Computed values

3C-SiC in F-43m, Er replacing C; DFT-r2SCAN; distance from the Er atom to its nearest neighbour, Si (charge +4): 2.46 Å; displacement of the Er atom from the lattice site (charge +4): 1.02 Å; distance from the Er atom to its nearest neighbour, Si (charge +3): 2.46 Å; displacement of the Er atom from the lattice site (charge +3): 1.03 Å; distance from the Er atom to its nearest neighbour, Si (charge +2): 2.46 Å; displacement of the Er atom from the lattice site (charge +2): 0.97 Å
rutile-phase TiO2 with 1 substitutional Sn on the Ti sublattice per 8-formula-unit supercell, (110) film at +2% biaxial strain, space group Cm, the ideal rutile cell's axes a ≤ b; DFT-PBEsol (remark: the same calculation in r2SCAN+rVV10 missed its lab check; the cell is polar, so this may be a frozen ferroelectric's response; r2SCAN+rVV10 missed a lab check of how strain shifts anatase's soft mode; undoped rutile TiO2 comes out much too soft); soft-mode frequency along a: 60 cm-1; soft-mode frequency along b: 60 cm-1; soft-mode frequency along c: 60 cm-1; soft-mode share of the ionic permittivity along a: 0.31; soft-mode share of the ionic permittivity along b: 0.31; soft-mode share of the ionic permittivity along c: 0.16
TiN in Fm-3m, Mn diffusing by the vacancy mechanism, N-site substitutional–vacancy pair, vacancy also on the N site; optB86b-vdW on r2SCAN geometries (remark: not checked against measurements); solute-vacancy binding energy (positive if they attract): 0.24 eV
antipolar Pbca Hf0.5Zr0.5O2 (011) slab in vacuum (3 cation layers), indices based on a 10.0 × 5.2 × 5.1 Å unit cell, layered Hf/Zr ordering, bare surfaces; r2SCAN+rVV10 (remark: not checked against measurements; the film left that phase as it relaxed, and what it became depends on the search); mean cation Bader charge in cation layer 1 (counted from the face with the higher vacuum level): 2.61 e; mean cation Bader charge in cation layer 2 (counted from the face with the higher vacuum level): 2.57 e; mean cation Bader charge in cation layer 3 (counted from the face with the higher vacuum level): 2.61 e